Calculated properties

| crystal | method | remark | energy of formation from SiH4(g) and H2(g) [eV] |
|---|---|---|---|
| SiH3SiHSiH3 surface species on an WSi2(112) slab (tetragonal, Si-terminated) | rev-vdW-DF2 | this method missed its lab check | -1.13 |